DD-PBE0 on HSE06 geometries gives a Mg atom occupying a Si lattice site next to an Al atom occupying a Si lattice site in 4H-CSi (4H polytype, charge 0, spin 3/2, on the hexagonal site of Si and the quasi-cubic site of Si, about Cs symmetry, nucleus: C with 3 Si at 1.86 to 1.87 Å and 1 Mg at 2.12 Å, 3.53 Å from the atom with the most spin) an A_iso(¹³C) of 11.0 MHz, a dipolar part of the ¹³C hyperfine interaction, (A∥ − A_iso)/2 of 14.0 MHz and an integrated spin magnetization in the atom's Voronoi volume of 0.453 electrons.

r2SCAN on HSE06 geometries predicts that substitutional N next to substitutional Al in C (Fd-3m) (charge -1, spin 1/2, about Cs symmetry, nucleus: C with 4 C at 1.53 to 1.55 Å, 2.36 Å from the atom with the most spin) (remark: in a test radical the isotropic part was over 25% off the all-electron value) has an A_iso(¹³C) of 22.1 MHz and a dipolar part of the ¹³C hyperfine interaction, (A∥ − A_iso)/2 of 1.55 MHz.